First-principles data

[DD-RSH-CAM] GaAl3As3Sb in P3m1, neutral As vacancy (next to 3 Al and 1 Ga), 32-atom cell (remark: doubtful): computed widest band gap in the vicinity of the Fermi level = 0.262 eV, computed energy gap between occupied and unoccupied states = 0.000 eV, total spin magnetic moment of the cell = 0.500 Bohr magnetons, largest single-site spin moment (m_max) = 0.044 Bohr magnetons
[HISS] Cs₂ZrO₃ in Cmcm, substitutional Ti impurity at the Zr site, 1 out of 6: computed widest band gap in the vicinity of the Fermi level = 6.070 eV, computed energy gap between occupied and unoccupied states = 6.070 eV